- lithium silver lead iodide (LiAgPb₂I₆) (R3), pressure: 8 GPa: DFT (PBEsol) minimum optical phonon frequency ω_min at the Γ point (imaginary modes negative) 31.16 1/cm, average high-frequency dielectric constant 8.214, static refractive index n(0) averaged over directions 2.866
- Ti3S5Te (P31m): rVV10 minimum optical phonon frequency ω_min at the Γ point (imaginary modes negative) 93.72 1/cm
- cadmium zinc selenide (CdZn₃Se₄) (Amm2): DFT (PBEsol) minimum optical phonon frequency ω_min at the Γ point (imaginary modes negative) 16.95 1/cm, average κ_L at 300 K 3.266 W/m·K, average lattice thermal conductivity of the isotopically pure crystal at 300 K 3.316 W/m·K
- CoN (F-43m), -4.5% uniaxial strain along [110], other dimensions held: DFT (LDA) minimum optical phonon frequency ω_min at the Γ point (imaginary modes negative) 702.1 1/cm